crystal & symmetry & system & functional & result \\
\hline
Ge$_3$Si$_5$ & #6 & uniaxial ε_[100] = -2.4%, ε$_⊥$ = 0 & DFT-PBE & mean distance to the nearest neighbour 2.373 Å; shortest distance from Ge to its first shell of neighbours 2.371 Å; longest distance from Ge to its first shell of neighbours 2.475 Å \\
Ru$_4$HfTaSi$_4$ & #123 & at the lattice parameters of Ru$_4$HfZrSi$_4$ & DFT (r2SCAN) & mean distance to the nearest neighbour 2.479 Å; mean distance from the Ta site to its 18 nearest neighbours 3.127 Å \\
PtNiAl$_2$ & #4 & (010) plane strained biaxially by +1.6%, remaining dimensions unchanged & DFT-PBEsol & mean distance to the nearest neighbour 2.482 Å; shortest distance from Pt to its first shell of neighbours 2.512 Å; longest distance from Pt to its first shell of neighbours 2.990 Å \\
MgFeClBr$_3$ & - & 2D sheet & DFT-PBEsol & mean distance to the nearest neighbour 2.536 Å; height between the outermost atoms 3.011 Å; lattice constant a 3.675 Å; lattice constant b 6.433 Å; mean distance from the Fe site to its 6 nearest neighbours 2.570 Å \\
SrScCuS$_3$ & #63 & at the lattice parameters of SrLuCuS$_3$ & DFT-PBE & mean distance to the nearest neighbour 2.498 Å; mean distance from the Sc site to its 6 nearest neighbours 2.668 Å \\
niobium monoxide (NbO) & #221 & (001) plane strained biaxially by +2%, remaining dimensions unchanged & DFT-PBEsol & mean distance to the nearest neighbour 2.110 Å; shortest distance from Nb to its first shell of neighbours 2.096 Å; longest distance from Nb to its first shell of neighbours 2.138 Å \\
molybdenum diselenide (MoSe$_2$) & - & 2D sheet, uniaxial strain ε$_{yy}$ = +2%, y in-plane and ⊥ shortest lattice vector & DFT-PBEsol & mean distance to the nearest neighbour 2.515 Å; height between the outermost atoms 3.310 Å; shortest distance from Mo to its first shell of neighbours 2.515 Å; longest distance from Mo to its first shell of neighbours 2.531 Å; transverse strain in the plane -0.395 % \\
TaNbRu$_2$ & #123 & (100) plane strained biaxially by +3%, remaining dimensions unchanged & DFT-PBEsol & mean distance to the nearest neighbour 2.745 Å; shortest distance from Nb to its first shell of neighbours 2.891 Å; longest distance from Nb to its first shell of neighbours 3.110 Å \\
HfSSe & - & 2D sheet, uniaxial ε = +1.6% along the shortest lattice translation & DFT-PBEsol & mean distance to the nearest neighbour 2.565 Å; height between the outermost atoms 2.989 Å; shortest distance from Hf to its first shell of neighbours 2.521 Å; longest distance from Hf to its first shell of neighbours 2.668 Å; transverse strain in the plane -0.319 % \\
PbZnSSe & #25 & at the lattice parameters of PbCdSSe & DFT-PBEsol & mean distance to the nearest neighbour 2.600 Å; mean distance from the Zn site to its 4 nearest neighbours 2.602 Å \\
Sc$_2$AgSn & #216 & at the lattice parameters of Li$_2$AgSn & DFT-PBE & mean distance to the nearest neighbour 2.854 Å; mean distance from the Sc site to its 8 nearest neighbours 2.854 Å \\
CoPt$_3$GeSi$_3$ & #6 & (010) plane strained biaxially by +2%, remaining dimensions unchanged & DFT-PBE & mean distance to the nearest neighbour 2.406 Å; shortest distance from Ge to its first shell of neighbours 2.402 Å; longest distance from Ge to its first shell of neighbours 2.820 Å \\
RuCo2NiSi8 & Pmmm & +1.2% shear strain between [010] and [100] & DFT-PBEsol & mean distance to the nearest neighbour 2.312 Å; shortest distance from Ni to its first shell of neighbours 2.327 Å; longest distance from Ni to its first shell of neighbours 2.349 Å \\
Pb$_6$Zn$_2$S$_3$Se$_5$ & #6 & at the lattice parameters of Pb$_6$Cd$_2$S$_3$Se$_5$ & DFT (r2SCAN) & mean distance to the nearest neighbour 2.733 Å; mean distance from the Zn site to its 6 nearest neighbours 2.859 Å \\
Mg$_3$ZnO$_4$ & #123 & uniaxial ε_[001] = -4.5%, ε$_⊥$ = 0 & DFT (LDA) & mean distance to the nearest neighbour 1.987 Å; shortest distance from Mg to its first shell of neighbours 1.975 Å; longest distance from Mg to its first shell of neighbours 2.091 Å \\
Au$_3$AgSn$_4$ & #51 & at the lattice parameters of Au$_3$CuSn$_4$ & DFT-PBEsol & mean distance to the nearest neighbour 2.770 Å; mean distance from the Ag site to its 8 nearest neighbours 2.793 Å \\
ZrWHf$_2$N$_4$ & #164 & at the lattice parameters of ZrWMo$_2$N$_4$ & DFT-PBEsol & mean distance to the nearest neighbour 2.178 Å; mean distance from the Hf site to its 6 nearest neighbours 2.203 Å \\
chromium nitride (CrN) & #225 & at the lattice parameters of NbN & DFT-PBE & mean distance to the nearest neighbour 2.205 Å; mean distance from the Cr site to its 6 nearest neighbours 2.205 Å \\
W$_2$Mo$_3$N$_5$ & #187 & (0001) plane strained biaxially by +1.6%, remaining dimensions unchanged & DFT-PBEsol & mean distance to the nearest neighbour 2.176 Å; shortest distance from N to its first shell of neighbours 2.159 Å; longest distance from N to its first shell of neighbours 2.241 Å \\
NbOSe & - & 2D sheet & DFT-PBEsol & mean distance to the nearest neighbour 2.247 Å; height between the outermost atoms 2.796 Å; lattice constant a 3.178 Å; mean distance from the O site to its 3 nearest neighbours 2.080 Å \\
Sr$_2$TiZrO$_6$ & #123 & at the lattice parameters of Sr$_2$TiRuO$_6$ & DFT (r2SCAN) & mean distance to the nearest neighbour 2.086 Å; mean distance from the Zr site to its 6 nearest neighbours 2.000 Å \\
TaInSe$_2$ & #187 & +3% shear, axes [0001] and [1$\bar{1}$00] & DFT-PBEsol & mean distance to the nearest neighbour 2.664 Å; shortest distance from Ta to its first shell of neighbours 2.571 Å; longest distance from Ta to its first shell of neighbours 2.573 Å \\
SnGe$_3$ & #160 & (11$\bar{2}$0) plane strained biaxially by +2%, remaining dimensions unchanged & DFT-PBEsol & mean distance to the nearest neighbour 2.543 Å; shortest distance from Sn to its first shell of neighbours 2.623 Å; longest distance from Sn to its first shell of neighbours 2.692 Å \\
1T-platinum diselenide & - & at the lattice parameters of PtS$_2$ & r²SCAN+rVV10 & mean distance to the nearest neighbour 2.472 Å; mean distance from the Se site to its 3 nearest neighbours 2.472 Å \\
CoZn & #187 & (0001) plane strained biaxially by +2.25%, remaining dimensions unchanged & DFT-PBEsol & mean distance to the nearest neighbour 2.546 Å; shortest distance from Co to its first shell of neighbours 2.546 Å; longest distance from Co to its first shell of neighbours 2.615 Å \\
Cd₂AsBr & - & sheet, uniaxially strained in-plane by +0.8%, normal to a shortest lattice vector & DFT-PBE & mean distance to the nearest neighbour 2.660 Å; height between the outermost atoms 3.920 Å; longest distance from Br to its first shell of neighbours 2.917 Å \\
Zr$_2$SSe$_2$Te & #156 & uniaxial ε_[1$\bar{1}$00] = +2%, ε$_⊥$ = 0 & PBE+D3(BJ) & mean distance to the nearest neighbour 2.696 Å; shortest distance from Te to its first shell of neighbours 2.919 Å; longest distance from Te to its first shell of neighbours 2.943 Å \\
Ca4PBiO & I4mm & on the lattice of Ca4AsBiO & DFT-PBE & mean distance to the nearest neighbour 2.612 Å; mean distance from the P site to its 9 nearest neighbours 3.165 Å \\
Si3Sn & P-4m2 & +1.6% biaxial strain in the (001) plane, other dimensions held & DFT-PBE & mean distance to the nearest neighbour 2.483 Å; shortest distance from Sn to its first shell of neighbours 2.605 Å; longest distance from Sn to its first shell of neighbours 2.605 Å \\
CsCl-type iron rhodium & - & (001) plane strained biaxially by -4.5%, remaining dimensions unchanged & DFT-PBEsol & mean distance to the nearest neighbour 2.491 Å; shortest distance from Rh to its first shell of neighbours 2.491 Å; longest distance from Rh to its first shell of neighbours 2.491 Å \\
vanadium pentoxide (V$_2$O$_5$) & #139 & at the lattice parameters of Ta$_2$O$_5$ & DFT (LDA) & mean distance to the nearest neighbour 1.899 Å; mean distance from the V site to its 5 nearest neighbours 1.908 Å \\
Si$_2$GeSn & #156 & uniaxial ε_[0001] = +1.5%, ε$_⊥$ = 0 & DFT (r2SCAN) & mean distance to the nearest neighbour 2.485 Å; shortest distance from Ge to its first shell of neighbours 2.469 Å; longest distance from Ge to its first shell of neighbours 2.573 Å \\